First-principles data

According to MS0, a (010)-oriented MnCr2TeO8 surface (Cmmm) (9.6 Å film) (remark: not the ground state) has a work function of 6.45 eV.
According to SCAN, Pd2Cd3In3 (Amm2) has a density of states within about 0.4 eV of the Fermi level of 0.298 states/eV per atom.
According to PBEsol, a neutral Ni vacancy defect (Va_Ni) (site 1 of 5) in VNi14Ge (P4/mmm) (32-atom cell, from the pure elements) has a formation energy of 1.53 eV.
At the r2SCAN+rVV10 level, Ta2NbVN4 (P-6m2) shows a calculated gap between filled and empty levels of 0.000 eV.
According to PBEsol, Co-site Rh (Rh_Co) in ScCoSn4 (Fmmm) (1 in 4) has a substitution energy of -1.02 eV.
According to LDA, a neutral Sb vacancy (3-fold site) in KSb2Se4 (P-1) (28-atom cell, from the pure elements) (remark: doubtful: it includes the strain energy of another functional's geometry) has a formation energy of 2.10 eV.
According to r2SCAN, a (110)-oriented Ti5CrRh4 surface (P4/mmm) (8.4 Å film) (remark: doubtful) has a density of states within about 0.2 eV of the Fermi level of 0.745 states/eV per atom, a spin polarisation near the Fermi level of -8.91 % and a largest spin moment on one atom of 3.358 μB.
According to HSE06, a neutral Sc vacancy defect (v_Sc) in Sc2TiZnN (P4/mmm) (30-atom cell) has a density of states within about 0.4 eV of the Fermi level of 0.427 states/eV per atom.
At the r2SCAN level, Al substituting for Fe (next to 8 Fe) in Fe3Ir (Fm-3m) (1 in 24) shows a lattice constant a of 5.891 Å, a mean distance from the doped site to its 8 nearest neighbours of 2.596 Å and a change in volume per atom of 0.538 %.
At the HSE12 level, the (110) surface of BaYPt2 (P4/mmm) (10.1 Å film) shows a work function of 2.41 eV.
At the r2SCAN+SOC level, a (001)-oriented LaPb surface (I41/amd) (16.6 Å film) shows a work function of 2.89 eV.
According to rev-vdW-DF2, a neutral native Ga interstitial (Ga_i) in ordered In2.5Ga0.5S4 (I-4) (28-atom cell) has a density of states within about 0.4 eV of the Fermi level of 0.170 states/eV per atom.